HCOO* on C<sub>2</sub>H<sub>5</sub>-precovered Ru(0001), 4.9 C<sub>2</sub>H<sub>5</sub> nm⁻², 1.02 nm² cell / rev-vdW-DF2 (remark: the layer has a lower arrangement that the search missed; the search may have missed a lower arrangement of the layer) / smallest bond length between O of the adsorbate and Ru of the surface 2.14 Å / intra-adsorbate O–C bond length 1.27 Å / intra-adsorbate C–H bond length 1.11 Å